Formula & Case & Method & Shortest N-Ru bond length between adsorbate and surface [angstrom] & Largest-magnitude change in N-O bond length on adsorption (signed) [angstrom] \\
\hline
NO on p(2×2)-O/Ru(0001), 0.25 ML O in hcp hollows & adsorbed as the whole molecule, 0.99 per square nanometre & r2SCAN+rVV10 & 1.75 & 0.009 \\